First-principles data

ThPb3 (Pm-3m) / r2SCAN / distance between the nearest thorium and lead atoms: 3.46 Å
Ba4LaO5 (I4) / r2SCAN / distance between the nearest lanthanum and oxygen atoms: 2.47 Å / distance between the nearest barium and oxygen atoms: 2.72 Å
MnNbSe4 (P2/m) / r²SCAN+rVV10 / distance between the nearest manganese and selenium atoms: 2.53 Å / distance between the nearest niobium and selenium atoms: 2.57 Å
ZrNbTe4 (P2/m) / r²SCAN+rVV10 / distance between the nearest niobium and tellurium atoms: 2.82 Å / distance between the nearest zirconium and tellurium atoms: 2.88 Å
Rh4Si5 (P2_1/m) / r2SCAN / distance between the nearest rhodium and silicon atoms: 2.30 Å
Fe5O7 (Cm) / r²SCAN+U / distance between the nearest iron and oxygen atoms: 1.90 Å
Ti2FeSi2 (C2/m) / r2SCAN / distance between the nearest iron and silicon atoms: 2.21 Å / distance between the nearest titanium and silicon atoms: 2.57 Å
ordered WSe0.5S1.5 (Pm) / r²SCAN+rVV10 / distance between the nearest tungsten and sulfur atoms: 2.40 Å / distance between the nearest tungsten and selenium atoms: 2.53 Å
YRu2P2 (I4/mmm) / r2SCAN / distance between the nearest ruthenium and phosphorus atoms: 2.34 Å / distance between the nearest yttrium and phosphorus atoms: 3.10 Å
BaGd2O4 (Fd-3m) / r2SCAN / distance between the nearest gadolinium and oxygen atoms: 2.34 Å / distance between the nearest barium and oxygen atoms: 2.53 Å
Ca2ZnN2 (I4/mmm) / r2SCAN / distance between the nearest zinc and nitrogen atoms: 1.82 Å / distance between the nearest calcium and nitrogen atoms: 2.39 Å
CaPd2P2 (I4/mmm) / r2SCAN / shortest P–P bond length: 2.17 Å / distance between the nearest palladium and phosphorus atoms: 2.47 Å / distance between the nearest calcium and phosphorus atoms: 3.12 Å